Calculated properties

orthorhombic FeTi3Nb2O12 [Cmmm, No. 65], gap: HSE06, wavelength: 276, period: 111, width: 33, height: 167 by r2SCAN+U with the gap of HSE06, with independent particles → film's refractive index n at 276 nm 2.89, film's extinction coefficient k at 276 nm 1.36